{"compound": "antipolar orthorhombic (Pbca) ZrO2 with Sn on 3.12% of cation sites and uncompensated O vacancies on 1.56% of O sites", "system": "stress-free, one quasi-random Zr31SnO63 cell", "method": "r2SCAN+rVV10", "volume per cation site [Å³]": 33.70}
{"compound": "amorphous InGaZnO4 (cooled at 270 K/ps)", "system": "O atom (bonded to 2 In and 1 Ga; to 3 In and 1 Ga without the defect; 3.11 Å from the defect) at an O vacancy (charge 0; the missing O was bonded to 2 In and 1 Ga; nearest metals In at 1.7 Å, In at 1.8 Å, Ga at 2.4 Å, Ga at 3.5 Å and In at 3.7 Å)", "method": "DFT-r2SCAN", "remark": "such values missed their lab check; a learned potential made the glass; includes a lasting rearrangement of the glass", "quadrupole coupling C_Q of ¹⁷O [MHz]": 4.05, "field-gradient asymmetry η": 0.37}
{"compound": "chlorine–krypton neutral-atom pair in isolation", "system": "lowest electronic state found, relative to the separate atoms", "method": "scalar-relativistic Hartree-Fock", "remark": "not checked against measurements", "interaction energy (1.1 Å apart) [eV]": 86.52, "interaction energy (1.2 Å apart) [eV]": 58.15, "interaction energy (1.3 Å apart) [eV]": 39.65, "interaction energy (1.4 Å apart) [eV]": 27.73, "interaction energy (1.5 Å apart) [eV]": 20.12, "interaction energy (1.6 Å apart) [eV]": 14.80}
{"compound": "wurtzite GaN with Ge on 6.25% of the cation sites and compensating vacancies on 2.08% of the cation sites", "system": "stress-free, one quasi-random Ga44Ge3N48 cell, single domain", "method": "r2SCAN+rVV10", "remark": "this method missed its lab check", "piezoelectric constant d33 [pm/V]": 2.8, "piezoelectric constant d31 [pm/V]": -1.4, "piezoelectric constant d15 [pm/V]": -3.3, "piezoelectric constant d33,f of a clamped film (along c) [pm/V]": 2.09}
{"compound": "bare W(110) surface", "system": "reaction HfCp2Me2 → C12H15Hf* + H* (by C-H scission; HfCp2Me2 = bis(cyclopentadienyl)dimethylhafnium), 1.13 nm² cell, gas at 10 Pa", "method": "transition-state theory on r2SCAN+rVV10", "remark": "this method missed its lab check on sticking probabilities; a higher saddle may lie on the way; a lower path may exist; the adsorbed molecule has a nearly broken bond; with estimated vibrations", "Arrhenius activation energy of the reaction from the adsorbed state (250 °C) [eV]": 2.66, "log10 of the prefactor of the reaction from the adsorbed state in s⁻¹ (250 °C)": 13.4, "log10 of the rate constant of the reaction from the adsorbed state in s⁻¹ (250 °C)": -12.2}
{"compound": "SiH3(NiPr2)/monolayer WSe2, freestanding", "system": "coverage 0.66 per nm², intact", "method": "ωB97M-V//r2SCAN+rVV10", "remark": "not checked against measurements", "adsorption energy (negative if bound) [eV]": -0.66}
{"compound": "pristine Cu(111)", "system": "F atom (in F3Ge; bonded to Ge) of reacted GeF4 (split into F3Ge (on Cu) and F (on Cu)), coverage 1.14 per nm²", "method": "PBEsol ΔSCF on r2SCAN+rVV10 geometries", "remark": "not checked against measurements; other products may be lower", "core-level F 1s binding-energy shift (relative to F bonded to Ge in gaseous GeF4, after adding the adsorbate-free surface's work function) [eV]": -4.67}
{"compound": "cation-codoped polar orthorhombic Hf0.5Zr0.5O2 containing Gd (3.12% of cation sites) and Ta (3.12% of cation sites)", "system": "stress-free, one quasi-random Hf15Zr15GdTaO64 cell, uniform polarization reversal through the tetragonal structure", "method": "DFT-r2SCAN", "remark": "not checked against measurements", "switching barrier [meV per formula unit]": 56.0, "energy of the reversed state relative to the start, with the dopants left in place [meV per formula unit]": -1.6, "spontaneous polarization (half the charge switched along c) [μC/cm²]": 51.4}
{"compound": "surface dissociation step CH3F* + * → CH3* + F* on Al/Ni-terminated NiAl(110)", "method": "harmonic transition-state theory on RPBE//rev-vdW-DF2", "remark": "the reactant is unbound in this method, so this means little", "log10 of the forward rate constant in s⁻¹ (200 °C)": 5.7, "log10 of the forward rate constant in s⁻¹ (300 °C)": 7.0, "log10 of the forward rate constant in s⁻¹ (400 °C)": 7.9}
{"compound": "interface-adjacent H interstitial in the Al2O3/GaN(0001) heterostructure", "system": "3.5 Å into the GaN from interface 2, the N face, (000-1), of GaN against Al2O3, bonded to 1 N at charge +1, bonded to 3 Ga at charge -1", "method": "DFT-r2SCAN", "remark": "one site in one model; one charge is only metastable; its depth differs with its charge; the same calculation in HSE06 missed its lab check", "transition level above valence band of GaN (+1/-1) [eV]": 2.39}
{"compound": "an interstitial H2 molecule in amorphous Ga2O3", "system": "mean over sites beside voids", "method": "DD-PBE0 + transition-state theory with r2SCAN prefactors", "remark": "a learned potential made the glass; not checked against measurements", "log10 of the lowest-barrier hop's rate per second (charge 0, H2 moves to another place, at 100 °C)": -7.4, "log10 of the lowest-barrier hop's rate per second (charge 0, H2 moves to another place, at 250 °C)": -1.9, "log10 of the lowest-barrier hop's rate per second (charge 0, H2 moves to another place, at 400 °C)": 1.1}
{"compound": "gas-phase reaction CF3CHO → CF3CO + H", "method": "RPBE//PBE0-D3(BJ)", "remark": "not checked against measurements", "reaction enthalpy at 298 K [kJ/mol]": 356.0}